Calculated properties

Ta₅N₆ [No. 193], Re interstitial migration by r²SCAN → Bader charge of Re (at the transition state) 1.25 e, magnetic moment of Re (at the transition state) 0.68 μB, relaxation volume (at the transition state) 15.0 Å³, shortest Re-N distance (at the transition state) 1.91 Å
one Re atom on free-standing monolayer 1H-TaS2 with O in place of one S of the upper face, where it lands from below by rev-vdW-DF2 → Bader charge of Re 0.49 e, Hirshfeld moment of Re 0.00 μB, net spin moment 0.0 μB, shortest Re-S distance 2.25 Å, shortest Re-Ta distance 2.37 Å